First-principles data

binary-encounter-Bethe (BEB) theory on G0W0 levels//ωB97X-D3(BJ) gives gaseous Te(CF3)Cl (name: chloro(trifluoromethyl)tellurium) (remark: not checked against measurements) an electron-impact ionization rate coefficient (Maxwellian electrons, kT = 2 eV) of 3.8e-16 m³/s, an electron-impact ionization rate coefficient (Maxwellian electrons, kT = 3 eV) of 2.7e-15 m³/s, an electron-impact ionization rate coefficient (Maxwellian electrons, kT = 5 eV) of 1.7e-14 m³/s and an electron-impact ionization rate coefficient (Maxwellian electrons, kT = 10 eV) of 8.5e-14 m³/s.
binary-encounter-Bethe (BEB) theory on Hartree-Fock orbitals with an ωB97M-V threshold gives gaseous Te(NHMe)(NEtMe) (name: (ethylmethylamido)(methylamido)tellurium) (remark: not checked against measurements) an electron-impact ionization rate coefficient (Maxwellian electrons, kT = 2 eV) of 1e-15 m³/s, an electron-impact ionization rate coefficient (Maxwellian electrons, kT = 3 eV) of 6.1e-15 m³/s, an electron-impact ionization rate coefficient (Maxwellian electrons, kT = 5 eV) of 3.2e-14 m³/s and an electron-impact ionization rate coefficient (Maxwellian electrons, kT = 10 eV) of 1.5e-13 m³/s.
binary-encounter-Bethe (BEB) theory on Hartree-Fock orbitals with an ωB97M-V threshold predicts that gaseous MnCp(CO)2(OH2) (name: aquadicarbonyl(cyclopentadienyl)manganese) (remark: not checked against measurements) has an electron-impact ionization rate coefficient (Maxwellian electrons, kT = 2 eV) of 9.6e-16 m³/s, an electron-impact ionization rate coefficient (Maxwellian electrons, kT = 3 eV) of 5.4e-15 m³/s, an electron-impact ionization rate coefficient (Maxwellian electrons, kT = 5 eV) of 2.8e-14 m³/s and an electron-impact ionization rate coefficient (Maxwellian electrons, kT = 10 eV) of 1.4e-13 m³/s.
binary-encounter-Bethe (BEB) theory on G0W0 levels//ωB97X-D3(BJ) gives gaseous WH6 (name: tungsten hexahydride) (remark: not checked against measurements) an electron-impact ionization rate coefficient (Maxwellian electrons, kT = 2 eV) of 2.4e-16 m³/s, an electron-impact ionization rate coefficient (Maxwellian electrons, kT = 3 eV) of 2.2e-15 m³/s, an electron-impact ionization rate coefficient (Maxwellian electrons, kT = 5 eV) of 1.4e-14 m³/s and an electron-impact ionization rate coefficient (Maxwellian electrons, kT = 10 eV) of 7.1e-14 m³/s.
binary-encounter-Bethe (BEB) theory on G0W0 levels//ωB97X-D3(BJ) gives gaseous Ti(C5Me5) (name: (pentamethylcyclopentadienyl)titanium) (remark: not checked against measurements; a ground state's spin is unsure) an electron-impact ionization rate coefficient (Maxwellian electrons, kT = 2 eV) of 3.9e-15 m³/s, an electron-impact ionization rate coefficient (Maxwellian electrons, kT = 3 eV) of 1.6e-14 m³/s, an electron-impact ionization rate coefficient (Maxwellian electrons, kT = 5 eV) of 6.7e-14 m³/s and an electron-impact ionization rate coefficient (Maxwellian electrons, kT = 10 eV) of 2.7e-13 m³/s.
binary-encounter-Bethe (BEB) theory on G0W0 levels//ωB97X-D3(BJ) predicts that gaseous PdF(hfac) (name: fluoro(hexafluoroacetylacetonato)palladium) (remark: not checked against measurements) has an electron-impact ionization rate coefficient (Maxwellian electrons, kT = 2 eV) of 2.2e-16 m³/s, an electron-impact ionization rate coefficient (Maxwellian electrons, kT = 3 eV) of 2.2e-15 m³/s, an electron-impact ionization rate coefficient (Maxwellian electrons, kT = 5 eV) of 1.8e-14 m³/s and an electron-impact ionization rate coefficient (Maxwellian electrons, kT = 10 eV) of 1.2e-13 m³/s.
binary-encounter-Bethe (BEB) theory on G0W0 levels//ωB97X-D3(BJ) gives gaseous Sn(dmae)2 (name: bis(2-dimethylaminoethoxo)tin) (remark: not checked against measurements) an electron-impact ionization rate coefficient (Maxwellian electrons, kT = 2 eV) of 1.5e-15 m³/s, an electron-impact ionization rate coefficient (Maxwellian electrons, kT = 3 eV) of 9.8e-15 m³/s, an electron-impact ionization rate coefficient (Maxwellian electrons, kT = 5 eV) of 5.5e-14 m³/s and an electron-impact ionization rate coefficient (Maxwellian electrons, kT = 10 eV) of 2.7e-13 m³/s.
binary-encounter-Bethe (BEB) theory on G0W0 levels//ωB97X-D3(BJ) gives gaseous Nb(SiH3)F4 (name: tetrafluoro(silyl)niobium) (remark: not checked against measurements) an electron-impact ionization rate coefficient (Maxwellian electrons, kT = 2 eV) of 1.5e-16 m³/s, an electron-impact ionization rate coefficient (Maxwellian electrons, kT = 3 eV) of 1.5e-15 m³/s, an electron-impact ionization rate coefficient (Maxwellian electrons, kT = 5 eV) of 1.2e-14 m³/s and an electron-impact ionization rate coefficient (Maxwellian electrons, kT = 10 eV) of 7.4e-14 m³/s.
binary-encounter-Bethe (BEB) theory on G0W0 levels//ωB97X-D3(BJ) gives gaseous GaF3(NCMe) (name: (acetonitrile)trifluorogallium) (remark: not checked against measurements) an electron-impact ionization rate coefficient (Maxwellian electrons, kT = 2 eV) of 5.5e-17 m³/s, an electron-impact ionization rate coefficient (Maxwellian electrons, kT = 3 eV) of 8e-16 m³/s, an electron-impact ionization rate coefficient (Maxwellian electrons, kT = 5 eV) of 8.1e-15 m³/s and an electron-impact ionization rate coefficient (Maxwellian electrons, kT = 10 eV) of 5.8e-14 m³/s.
binary-encounter-Bethe (BEB) theory on Hartree-Fock orbitals with an ωB97M-V threshold predicts that gaseous YEt2(NH2) (name: amidodiethylyttrium) (remark: not checked against measurements) has an electron-impact ionization rate coefficient (Maxwellian electrons, kT = 2 eV) of 9.6e-16 m³/s, an electron-impact ionization rate coefficient (Maxwellian electrons, kT = 3 eV) of 5.9e-15 m³/s, an electron-impact ionization rate coefficient (Maxwellian electrons, kT = 5 eV) of 3.1e-14 m³/s and an electron-impact ionization rate coefficient (Maxwellian electrons, kT = 10 eV) of 1.4e-13 m³/s.
binary-encounter-Bethe (BEB) theory on Hartree-Fock orbitals with an ωB97M-V threshold predicts that gaseous Ge(OH)(iPr-amd) (name: (N,N'-diisopropylacetamidinato)(hydroxo)germanium) (remark: not checked against measurements) has an electron-impact ionization rate coefficient (Maxwellian electrons, kT = 2 eV) of 9.1e-16 m³/s, an electron-impact ionization rate coefficient (Maxwellian electrons, kT = 3 eV) of 6.1e-15 m³/s, an electron-impact ionization rate coefficient (Maxwellian electrons, kT = 5 eV) of 3.6e-14 m³/s and an electron-impact ionization rate coefficient (Maxwellian electrons, kT = 10 eV) of 1.9e-13 m³/s.
binary-encounter-Bethe (BEB) theory on G0W0 levels//ωB97X-D3(BJ) gives gaseous FeI3 (name: iron triiodide) (remark: not checked against measurements) an electron-impact ionization rate coefficient (Maxwellian electrons, kT = 2 eV) of 9.9e-16 m³/s, an electron-impact ionization rate coefficient (Maxwellian electrons, kT = 3 eV) of 7.2e-15 m³/s, an electron-impact ionization rate coefficient (Maxwellian electrons, kT = 5 eV) of 4e-14 m³/s and an electron-impact ionization rate coefficient (Maxwellian electrons, kT = 10 eV) of 1.7e-13 m³/s.
binary-encounter-Bethe (BEB) theory on G0W0 levels//ωB97X-D3(BJ) predicts that gaseous WSF2 (name: difluorosulfidotungsten) (remark: not checked against measurements) has an electron-impact ionization rate coefficient (Maxwellian electrons, kT = 2 eV) of 4.4e-16 m³/s, an electron-impact ionization rate coefficient (Maxwellian electrons, kT = 3 eV) of 3e-15 m³/s, an electron-impact ionization rate coefficient (Maxwellian electrons, kT = 5 eV) of 1.7e-14 m³/s and an electron-impact ionization rate coefficient (Maxwellian electrons, kT = 10 eV) of 8e-14 m³/s.
binary-encounter-Bethe (BEB) theory on G0W0 levels//ωB97X-D3(BJ) predicts that gaseous TaCl2Br (name: bromodichlorotantalum) (remark: not checked against measurements; a ground state's spin is unsure) has an electron-impact ionization rate coefficient (Maxwellian electrons, kT = 2 eV) of 6.8e-16 m³/s, an electron-impact ionization rate coefficient (Maxwellian electrons, kT = 3 eV) of 4.7e-15 m³/s, an electron-impact ionization rate coefficient (Maxwellian electrons, kT = 5 eV) of 2.7e-14 m³/s and an electron-impact ionization rate coefficient (Maxwellian electrons, kT = 10 eV) of 1.3e-13 m³/s.
binary-encounter-Bethe (BEB) theory on G0W0 levels//ωB97X-D3(BJ) predicts that gaseous thiophene (remark: not checked against measurements) has an electron-impact ionization rate coefficient (Maxwellian electrons, kT = 2 eV) of 5e-16 m³/s, an electron-impact ionization rate coefficient (Maxwellian electrons, kT = 3 eV) of 3.5e-15 m³/s, an electron-impact ionization rate coefficient (Maxwellian electrons, kT = 5 eV) of 2e-14 m³/s and an electron-impact ionization rate coefficient (Maxwellian electrons, kT = 10 eV) of 9.8e-14 m³/s.
binary-encounter-Bethe (BEB) theory on G0W0 levels//ωB97X-D3(BJ) gives gaseous chd (name: 1,3-cyclohexadiene) (remark: not checked against measurements) an electron-impact ionization rate coefficient (Maxwellian electrons, kT = 2 eV) of 5.1e-16 m³/s, an electron-impact ionization rate coefficient (Maxwellian electrons, kT = 3 eV) of 3.6e-15 m³/s, an electron-impact ionization rate coefficient (Maxwellian electrons, kT = 5 eV) of 2.2e-14 m³/s and an electron-impact ionization rate coefficient (Maxwellian electrons, kT = 10 eV) of 1.1e-13 m³/s.